| formula | system | functional | remark | C_Q(¹⁷O) [MHz] | ηQ |
|---|---|---|---|---|---|
| amorphous InGaZnO4 (cooled at 3 K/ps) | O atom (bonded to 1 In, 1 Ga and 1 Zn at 1.81 to 2.18 Å), defect-free, quenched sample 2 | DFT (r2SCAN) | such values missed their lab check; a learned potential made the glass; the sign means little, as η is near 1 | 3.19 | 0.91 |